Calculated properties

Q: What does r2SCAN+rVV10 with HSE06 band edges give for SiO2(10-10) [P3221] grown on InNbO4(010) [P2/c]?
A: The VBO (SiO2 − InNbO4) is 0.429 eV and the CBO (SiO2 − InNbO4) is 3.42 eV.